DFT results

* Zr2VN3 (C2/m): HISS density of states within about 0.4 eV of the Fermi level 0.142 states/eV per atom, spin polarisation near the Fermi level -31.89 %, largest spin moment on one atom 2.240 μB
* Sc-Co-In-Ga compound Sc$_{3}$Co$_{6}$In$_{2}$Ga (No. 12): PBEsol (remark: without LO-TO splitting) highest zone-center phonon frequency 283 cm⁻¹
* A15 vanadium-gallium: HISS (remark: without LO-TO splitting) highest zone-center phonon frequency 285 cm⁻¹
* In$_{4}$AsPSb$_{2}$ (No. 8), applied [010]–[100] shear of +2.4%: r²SCAN mean distance to the nearest neighbour 2.651 Å, shortest distance from P to its first shell of neighbours 2.572 Å, longest distance from P to its first shell of neighbours 2.630 Å
* 8H-carborundum, under 7.5 GPa: PBEsol calculated band gap 1.64 eV [experiment: SiC (8H, P63mc) at ambient pressure: band gap 2.86 eV (indirect, exciton gap)]
* hafnium indium nitride (Hf$_{2}$In$_{2}$N) (No. 166), cell parameters taken from Ti$_{2}$In$_{2}$N: HSE06 density of states within about 0.2 eV of the Fermi level 0.289 states/eV per atom
* Sr-Ru-Ni compound SrRuNi (No. 74): r²SCAN (remark: without LO-TO splitting) highest zone-center phonon frequency 218 cm⁻¹
* Al$_{2}$GaInN$_{3}$Sb (No. 6): OFR2 volume 16.8 Å³ per atom
* Cd$_{4}$Mg$_{2}$SeTe$_{5}$ (No. 156): r2SCAN+rVV10+SOC (remark: doubtful: it includes the strain energy of another functional's geometry) formation energy -0.71 eV per atom
* rubidium lithium cadmium oxide (RbLiCd$_{3}$O$_{4}$) (No. 8): r²SCAN volume 15.5 Å³ per atom
* Ca4MgZnP2As2 (Cm): LDA+U mean electron effective mass 0.33 electron masses
* Ti-Ta-Mo compound Ti$_{2}$TaMo$_{3}$ (No. 65): r²SCAN lattice constant a 4.527 Å, lattice constant b 13.38 Å, lattice constant c 3.179 Å, density 9.735 g/cm³, mean distance to the nearest neighbour 2.722 Å, shortest distance from Ta to its first shell of neighbours 2.756 Å